Calculations on a Cl atom (bonded to Sn of the surface) of the adsorbed product of the step HfCl4 → HfCl3* + Cl* on clean (110) face of SnO2 in the rutile structure (coverage 0.78 per nm²) with PBEsol ΔSCF on r2SCAN+rVV10 geometries (remark: not checked against measurements; the product may have lower forms) yield a Cl 2p3/2 binding energy shift relative to Cl bonded to Hf in gas-phase HfCl4 of -2.05 eV.

Calculations on S at the C position complexed with an O interstitial defect in 4H-SiC (4H polytype, charge 0, Cs symmetry, local vibrational mode: the 2nd highest of 2, in a phonon gap) with DFT-r2SCAN (remark: its lab check passed, but had no case like this; the structure may be metastable in r2SCAN) yield an isotopic shift in harmonic frequency when the defect's ¹⁶O is replaced by ¹⁸O of -9.8 cm^-1.

With transition-state theory on optB88-vdW//r2SCAN+rVV10, we obtain for the reaction [C6H6N]* + Mo(NtBu)2(NMe2)2 → NMe2* + [C6H6N]Mo(NtBu)2(NMe2)* (Mo(NtBu)2(NMe2)2 = bis(tert-butylimido)bis(dimethylamido)molybdenum) at a full inhibitor layer of aniline (bound by aniline → C6H6N* + ½ H2; 2.6 per nm²), less one molecule per cell, on bare Mo(110) (1.54 nm² cell, gas at 10 Pa) (remark: not checked against measurements; an unconfirmed saddle; the product can fall back, so it assumes a further step that takes 1 s; with estimated vibrations) a log10(net TOF / s⁻¹) at 150 °C, without competing reactions of 3.3, a log10(net TOF / s⁻¹) at 250 °C, without competing reactions of -1.0 and a log10(net TOF / s⁻¹) at 350 °C, without competing reactions of -3.9.

With B2GP-PLYP-D3(BJ)//ωB97X-D3(BJ), we obtain for the gas-phase dissociative ionization e⁻ + Ir(cod) → Ir + cod⁺ + 2 e⁻ (cod: 1,5-cyclooctadiene) (remark: not checked against measurements; includes a large, rough spin-orbit shift) a reaction threshold energy from thermochemistry at 0 K of 12.04 eV.

With rev-vdW-DF2, we obtain for the reaction Mo(NH)(OH)* → Mo(NH)* + OH* on Mo/N-terminated β-Mo2N(001) (remark: this method puts whole depositions too far uphill; the program warned about an electronic state) an energy of reaction with all species adsorbed separately of 1.35 eV.

With a collision-limit estimate on ωB97M-V//PBE0-D3(BJ), we obtain for the gas-phase reaction [AlMe2(SH)]2 → 2 AlMe2(SH) (remark: not checked against measurements) an upper limit of log10 k∞ (k∞ in s⁻¹) at 200 °C of 3.3, an upper limit of log10 k∞ (k∞ in s⁻¹) at 300 °C of 6.2 and an upper limit of log10 k∞ (k∞ in s⁻¹) at 400 °C of 8.2.

With DFT-PBEsol, we obtain for a (001)-oriented TiO2/GeO2 superlattice in the rutile structure (1 and 3 cation planes in turn, stress-free, space group Cmmm, the ideal rutile cell's axes a ≤ b) (remark: the same calculation in PBEsol on the r2SCAN+rVV10 structure missed its lab check) an a-axis high-frequency permittivity ε∞ of 4.98, an ion-clamped dielectric constant along b of 4.98 and a high-frequency dielectric constant along c of 5.65.

Calculations on a Ga atom (bonded to 4 O; 3.85 Å from the defect) at an O vacancy holding one H (charge -1; as H on metal; the missing O was bonded to 4 Zn; nearest metals Zn at 1.5 Å, Zn at 1.7 Å, In at 2.1 Å, Zn at 2.7 Å and Zn at 3.3 Å) in amorphous phase of In-Ga-Zn-O with 1:1:4 cation stoichiometry with HSE06 on r2SCAN geometries (remark: such values missed their lab check; a learned potential made the glass; it may ionize in a larger cell; metals trap two of the electrons, and in HSE06 such forms are almost never as stable as charge +1) yield a ⁷¹Ga quadrupole coupling constant (C_Q) of -14.5 MHz.

With DFT (LDA), we obtain for a superlattice of alternating (100) layers of anatase TiO2 and SiO2 (1 and 1 cation planes in turn, stress-free, space group P21/m, the ideal anatase cell's axes) (remark: not checked against measurements) a lattice parameter along the a axis of 3.567 Å, a length of lattice vector b of 3.507 Å, a lattice constant c of 9.280 Å, a volume per formula unit of 28.94 Å^3 and a maximum deviation of the cell angles from 90° of 4.3 degrees.

Calculations on the AlN(10-10)-supported Zn_6 cluster (bare support) (lowest form found, unreacted with the surface) with HSE06+D3(BJ)//r2SCAN+rVV10 (remark: the same calculation in r2SCAN+rVV10 missed its lab check; a larger cell may hold a lower, longer shape) yield a per-atom dissociation energy of the supported cluster into isolated adatoms of 0.17 eV, a per-atom atomization energy of the supported cluster, to free atoms and the bare surface of 1.21 eV and a fragmentation energy into adsorbed clusters of 4 and 2 atoms of 0.97 eV.

Calculations on C substituting for Si at the coincidence interface of C54 TiSi2(001) with Si-terminated 3C-SiC(111) (one solute atom per 0.59 nm², matched at 3:7 surface cells, rotated by 10.7°, SiC strained by 1.6% and 1%, with a the shortest axis and c the longest) with DFT-PBEsol (remark: not checked against measurements; an idealized interface, with no sites tried inside the SiC; the solute relaxes over 1 Å off that site) yield an energy of the solute at its most stable segregation site minus that on a substitutional site in bulk TiSi2 of -2.34 eV.

With ωB97M-V//ωB97X-D3(BJ), we obtain for the Zn–I bond in gas-phase ZnI (remark: not checked against measurements) a bond dissociation energy at 0 K of 0.98 eV.

Calculations on C2H4 on Si(111) terminated by one CH3 group per surface Si atom (coverage 0.87 per nm², reacted: C3H7 (with CH3 from the surface, on Si)) with ωB97M-V//r2SCAN+rVV10 (remark: not checked against measurements; other products may be lower) yield a reactive adsorption energy from the gas (negative if exothermic) of -0.88 eV.

Calculations on the reaction CH3CH(CH3)NC(CH2)NCH(CH3)CH3* → CH3CH(CH3)NCCH2* + CH3CH(CH3)N* on Si-terminated CoSi2(111) with rev-vdW-DF2 yield a dTS(C-N), breaking bond of 2.10 Å, an abs(ν_imag) at the TS, rigid slab of 276 cm^-1, a net adsorbate charge at the transition state from Bader analysis of -2.13 e and a zero-point energy correction to the forward activation energy of -0.11 eV.

Calculations on gaseous As(SH) (name: (sulfanyl)arsenic) with binary-encounter-Bethe (BEB) theory on Hartree-Fock orbitals with an ωB97M-V threshold (remark: not checked against measurements) yield a kiz (Maxwellian, Te = 2 eV) of 5e-16 m³/s, a kiz (Maxwellian, Te = 3 eV) of 3.2e-15 m³/s, a kiz (Maxwellian, Te = 5 eV) of 1.7e-14 m³/s and a kiz (Maxwellian, Te = 10 eV) of 7.3e-14 m³/s.

Calculations on the aqueous cleavage of the Si-N bond of Si(NH2)2-NH in the ring Si(NH2)2NH(SiH2NH)2 (a cluster model of silicon nitride) by water (helped by H3PO4) (3 further explicit waters, etchant at 1 mol/L, associative path) with LC-ωPBE-D3(BJ)/SMD//B3LYP-D4 (remark: this method missed its lab check; in ωB97M-V/SMD it lies below a neighboring minimum, so is no barrier from that side) yield a Gibbs free energy of TS2 (2 H transfers) relative to the separated reactants at 25 °C of -6.5 kJ/mol.

Calculations on gaseous toluene with ωB97X-D3(BJ) yield a Hirshfeld charge of the CH3 group of 0.04 e, a q_Hirshfeld of the C atom not bonded to H of -0.01 e and a Hirshfeld charge per CH group of -0.01 e.

With one-shot HSE06 on r2SCAN+rVV10 orbitals and geometries, we obtain for a freestanding (110)-oriented monoclinic Hf0.5Zr0.5O2 (P21/c) thin film with a thickness of 8 cation layers (Hf and Zr in alternate planes, with 3 H2O taken up on each face per 38 Å² cell) (remark: not checked against measurements; sensitive to the arrangement of H) an ionization energy shift with respect to the bare film (referenced to the bulk band edge, average of both faces) of 0.04 eV.

With transition-state theory on optB88-vdW//r2SCAN+rVV10, we obtain for butanethiol adsorbed on Ru(0001) surface covered by a quarter monolayer of oxygen on hcp sites in a (2×2) pattern (1.01 nm² cell, gas at 10 Pa) (remark: not checked against measurements) a log10 of the equilibrium fractional coverage by the intact molecule at 250 °C, ignoring reactions of 0.0.

Calculations on MoH⁺ → H⁺ + Mo (gas phase) with ωB97M-V//ωB97X-D3(BJ) (remark: not checked against measurements) yield an energy change on dissociation at 0 K of 8.33 eV.

Calculations on a missing O atom near the interface of SiO2 with 4H-SiC(1-100) (5.5 Å into the amorphous SiO2 from interface 2, at a site bonded to 2 Si) with DFT-HSE06 (remark: one site in one model; this method missed its lab check) yield an Et − Ev (+2/0), 4H-SiC of 0.53 eV, an ε(+2/0) relative to the conduction band minimum of 4H-SiC, measured downward of 2.61 eV, a +2/0 CTL referenced to the VBM of amorphous SiO2 of 2.88 eV and a trap depth below the conduction band of amorphous SiO2, +2/0 transition of 4.59 eV.

With r2SCAN+rVV10//rev-vdW-DF2, we obtain for the conversion of adsorbed MoCl4 and adsorbed SiCl3 into adsorbed MoCl3 and adsorbed SiCl4 on Si-terminated Mo3Si(110) (remark: this method puts whole depositions too far uphill) an energy of reaction with all species adsorbed separately of 0.57 eV.

Calculations on an O atom (bonded to 1 In and 2 Ga; 2.67 Å from the defect) at an O vacancy holding one H (charge +1; as H on metal; the missing O was bonded to 1 In, 1 Ga and 1 Zn; nearest metals Zn at 2.0 Å, Ga at 2.0 Å, In at 2.5 Å, Ga at 2.7 Å and Ga at 3.1 Å) in amorphous InGaZnO4 with HSE06 on r2SCAN geometries (remark: such values missed their lab check; a learned potential made the glass) yield a ¹⁷O C_Q of 5.67 MHz.

With DFT-r2SCAN, we obtain for F migration by the interstitial mechanism in TiSi2 in Fddd (at the highest saddle for diffusion in three dimensions, F next to 1 Si and 1 Ti) a q_Bader(F) of -0.96 e and a Bader atomic volume of fluorine of 9.0 Å^3.